Q: What does PBEsol give for NbLaBa2O6 (C2/m) ((010) in-plane biaxial strain of -1.6%)?
A: The effective mass of electrons is 0.78 m₀.

Q: What does LDA give for Al4C2Ge (R3m) (2 GPa)?
A: The cell volume per atom is 13.5 A^3/atom.

Task: estimate the r2SCAN result for TiSiC2 (P3m1) (uniaxial strain ∥ [0001]: +1%).
Answer: ΔE vs. the undeformed cell 0.622 meV/atom and axial stress under uniaxial loading (tensile positive) 1.869 GPa

Task: estimate the PBEsol result for zinc tungstate (ZnWO4) (F-43m) (cell parameters taken from ZnTeO4).
Answer: Voigt–Reuss–Hill shear modulus 12.02 GPa, Hill-averaged Young's modulus 33.87 GPa, elastic stiffness coefficient c11 71.31 GPa, elastic stiffness coefficient c12 57.33 GPa and elastic stiffness coefficient c44 17.28 GPa